DFT results

Calculations on BaMg2BiAs (space group C2/m) with optB88-vdW yield a conduction-band effective mass of 0.07 m0.

Calculations on GaBPSb (space group P3m1, No. 156) (+2% biaxial strain in the (0001) plane) with PBEsol+D3(BJ) (remark: doubtful) yield a conduction-band effective mass of 0.27 m0.

Calculations on rhombohedral BaTiO3 (space group R3m) with DFT-PBEsol yield a conduction-band effective mass of 0.91 m0. Measurements on BaTiO3 (P4mm) find an electron mass of 6.5 m_e.

With DFT-PBEsol, we obtain for rock-salt KCl (at 4 GPa) a conduction-band effective mass of 0.41 m0. Experiment gives KCl (Fm-3m) at ambient pressure an electron mass of 0.922 m_e (polaron mass, low temperature, cyclotron resonance).

Calculations on ordered NbFeSb0.75As0.25 (space group P-43m, No. 215) with DFT-PBEsol yield a conduction-band effective mass of 0.28 m0.

With SCAN, we obtain for cubic BAs (space group F-43m) (+3% uniaxial strain along [111]) a conduction-band effective mass of 0.31 m0.

Calculations on YTaO4 (space group I4_1/amd, No. 141) with DFT-PBEsol yield a conduction-band effective mass of 0.59 m0.

Calculations on ordered MgS0.5Te0.5 (space group P-4m2, No. 115) with r2SCAN+rVV10 yield a conduction-band effective mass of 0.29 m0.

With DFT (r2SCAN), we obtain for ordered Ge0.5Si0.5O2 (space group Cmmm, No. 65) (on the lattice of SnSiO4) a conduction-band effective mass of 0.24 m0.

With DFT (LDA), we obtain for YScGa2N4 (space group P4mm, No. 99) (on the lattice of YScIn2N4) (remark: doubtful) a conduction-band effective mass of 0.14 m0.

With DFT (LDA), we obtain for 3C-SiC (-2% uniaxial strain along [001]) (remark: doubtful: the result may have an error that comes from the set-up or the analysis) a conduction-band effective mass of 0.30 m0. In experiments on unstrained SiC (zincblende, F-43m), the electron mass is 0.31 m_e.

With DFT-PBEsol, we obtain for LaScO3 (space group P-6m2) a conduction-band effective mass of 0.52 m0.